Computed values

Calculations on the (010) surface of In3PAsSb in Cm (8.7 Å film) with PET-MAD-S 1.6 (machine-learned potential) yield a surface energy γ of 0.54 J m⁻². With SevenNet-l3i5 (machine-learned potential), we obtain for the (010) surface of Na2LiRh3O6 in C2/m (4.7 Å film) a surface energy γ of 1.39 J m⁻². Calculations on CuPt-ordered In0.5Al0.5P (11-20) in R3m, no. 160 (4.0 Å slab) with PET-OMAD-S (machine-learned potential) yield a surface energy γ of 0.69 J m⁻². Calculations on calcium dichloride (111) in Fm-3m, no. 225 (11.5 Å slab) with PET-OMAD-S (machine-learned potential) yield a surface energy γ of 0.18 J m⁻².